transition-state theory on rev-vdW-DF2//r2SCAN+rVV10 (no better than guessing on published processes) gives the initial uptake of bis(cyclopentadienyl)ruthenium after the inhibitor acetic acid (100 Pa; a layer with a one-molecule gap in each cell wherever it stays, which leaves SiOCH with none) on clean Ru(0001) vs. methylated amorphous SiO2 as a proxy for SiOCH, with Si-CH3 and OH densities of 2.8 and 1.4 nm⁻² (P_prec = 10 Pa) (remark: this method missed its lab check on sticking probabilities; first steps on ideal surfaces, not a film's selectivity; one patch of a glass that a learned potential made; the slab may have a lower form; this approach missed its lab check on selectivity; uptake on Ru(0001) is rough; uptake on SiOCH may be too low) a log10 uptake rate on Ru(0001) minus log10 uptake rate on SiOCH at 150 °C of -10.7, a log10 uptake rate on Ru(0001) minus log10 uptake rate on SiOCH at 250 °C of -9.6 and a log10 uptake rate on Ru(0001) minus log10 uptake rate on SiOCH at 350 °C of -8.6.